First-principles data

At the HSE06 level, osmium tetraphosphide [C222₁, no. 20] (remark: without LO-TO splitting) shows a highest zone-center phonon frequency of 558 cm-1.
According to rVV10, ZrNbV₄ [F-43m, no. 216] (uniaxial strain ∥ [111]: +0.5%) has a density of states within about 0.2 eV of the Fermi level of 1.804 states/eV per atom.
According to SCAN+rVV10, ScPtCuZn [F-43m, no. 216] has a formation energy of -0.73 eV/atom.
At the HSE06 level, B₇N₆P [R3m, no. 160] shows a formation energy of -0.89 eV/atom.